First-principles data

r2SCAN meta-GGA gives W (space group Im-3m, no. 229) (under [100] uniaxial compressive stress) (remark: not checked against measurements) an ideal compressive strength (first maximum of the true stress) of 51.6 GPa, a compressive ε<sub>eng</sub> at σ<sub>peak</sub> of 10.9 % and an ideal strength normalized by Young's modulus of 0.112.

RPBE predicts that Ge (space group Fd-3m, no. 227) (under [100] uniaxial compressive stress) (remark: not checked against measurements) has an ideal compressive strength (first maximum of the true stress) of 7.90 GPa and a compressive ε<sub>eng</sub> at σ<sub>peak</sub> of 16 %.